Computed values

Task: estimate the r2SCAN molecular dynamics result for the recoil ejection of Br from the surface of Si(111) with singly terminated top-layer atoms (7.8 per nm² carrying Br instead of H, any others keeping H) (single trajectory, topmost Br bonded to 1 surface Si atom and given 4.803 eV of kinetic energy along the outward normal, 1.15 nm² supercell, T = 0 K).
Answer: surface-normal KE of Br (t = 16.26 fs) 3.89 eV, surface-normal KE of Br (t = 35.26 fs) 2.67 eV, surface-normal KE of Br (t = 54.24 fs) 1.79 eV, surface-normal KE of Br (t = 82.06 fs) 1.04 eV and surface-normal KE of Br (t = 117.83 fs) 0.71 eV